At the r2SCAN+U level, Ni3CuO4 in C2/m, no. 12 shows a D_calc of 6.76 g cm⁻³ and a formation energy with respect to competing phases of 26 meV per atom.